Simulation summary

According to r2SCAN+rVV10, tetragonal RbHgCl3 (rubidium mercury chloride) (space group #123) has a magnetic moment per atom of 0.0 μB per atom. At the DFT-PBE level, orthorhombic ScTiCrB6 (scandium titanium chromium boride) (space group #51) shows a magnetic moment per atom of 0.0 μB per atom.